BaAl(BO3)F2 (P-62c), N on O's site | r2SCAN with HSE06 band edges | full width at half maximum of the emission band at room temperature for electron capture at charge 0 0.89 eV
La3HfBi5 (P6_3/mcm, hexagonal), dilute Mn impurity | r2SCAN+rVV10 (remark: it replaces Hf) | enthalpy of dissolution per solute atom at saturation 0.30 eV | solute misfit volume -1.9 Å³ per solute atom | impurity magnetic moment 4.3 μB
SrMn(SeO4)2(2-1-112) slab (R-3, rhombohedral), top layer 2 O (out of SrMn(SeO4)2), then SrMnSe2O6 (out of SrMn(SeO4)2) and SrMn(SeO4)2, from the bulk band edges | r2SCAN+U | IP 7.07 eV
chalcopyrite AgInSe2 (I-42d), (110) surface, ending in AgInSe2 over AgInSe2, from the bulk band edges | r2SCAN+rVV10 | EA 5.24 eV
ordered GaSb0.5As0.5 (I-42d, tetragonal), neutral vacancy on the antimony sublattice (VSb), Sb-rich growth conditions | r2SCAN+rVV10 | unrelaxed E_form 3.99 eV
MgIn2N2(10-14) slab (R-3m, rhombohedral), top layer In, then N | DFT-r2SCAN | perpendicular relaxation of the outermost indium atoms away from the slab's central plane -0.12 Å
BaVN2(021) slab (Cmce, orthorhombic), top layer VN2, then BaV, from the bulk band edges | DFT-r2SCAN | EA 2.63 eV
h-boron nitride, lithium at the boron position (LiB) | DD-RSH-CAM | zero-phonon line (ZPL) for electron capture at q = 0 3.54 eV | lattice relaxation energy for electron capture by the 0 charge state 0.74 eV | ⟨ħω⟩ (e⁻ capture, initial q = 0) 123 meV | lower bound to the Huang-Rhys S factor for electron capture at a centre in charge state 0 6.0 | classical barrier for nonradiative electron capture in the 0 charge state 2.67 eV | vertical emission energy for radiative electron capture by the 0 state 2.80 eV
Nb2Cr4Si5(110) slab (Ibam, orthorhombic), top layer Si, then Si | DFT-r2SCAN | work function 4.96 eV
Na3OCl (Pm-3m), (100) surface, ending in half a plane of NaCl over Na2O, from the bulk band edges | DFT-HSE06 | IP 4.45 eV
carborundum (SiC) (P3m1, trigonal), boron at the silicon position (BSi), Wyckoff 1b, x = 1/3, y = 2/3, z = 0.2, at the chemical potential limit most favourable to the defect | r2SCAN with HSE06 band edges (remark: further charges may be stable) | defect formation energy with E_F halfway between the VBM and CBM 1.61 eV
zinc-blende boron monophosphide(110) slab, top layer BP, then BP | DFT-r2SCAN | unoccupied surface-state position below the conduction band edge 0.79 eV | isotropic part of the surface stress tensor (positive for tension) 0.0 N/m